Calculated properties

We ran PET-OMAD-S (machine-learned potential) on TaHfSi2P2 in P4mm and found that its bulk modulus is 155 GPa.

We ran PET-OMat-S (machine-learned potential) on Ni6In2N in Fm-3m and found that its bulk modulus is 154 GPa.

When Mg3SSe2 in No. 71 is calculated with DFT (r2SCAN), the bulk modulus is 71 GPa.

We ran PET-OMAD-S (machine-learned potential) on LiLaPtSn in No. 216 and found that its bulk modulus is 86 GPa.

When CsSnFBr2 in No. 11 is calculated with PET-MAD-S 1.6+D3(BJ) (machine-learned potential), the bulk modulus is 18 GPa.

We ran hybrid DFT (HSE06) on ScPdNi4 in No. 216 and found that its bulk modulus is 173 GPa.

When zinc-blende MgTe is calculated with AFQMC, the bulk modulus is 39 GPa.

We ran DFT-PBEsol on NaAcPb2Se3S in No. 71 and found that its bulk modulus is 50 GPa.

When CoNi3 in I4/mmm is calculated with PET-OMat-S (machine-learned potential), the bulk modulus is 192 GPa.

We ran SevenNet-l3i5 (machine-learned potential) on TiMo3Ga2C2 in P3m1 and found that its bulk modulus is 183 GPa.

When Ta3Cu2 in I4/mmm is calculated with hybrid DFT (HSE06), the bulk modulus is 188 GPa.

When Mg2HfTiO6 in No. 146 is calculated with DFT-PBEsol, the bulk modulus is 173 GPa.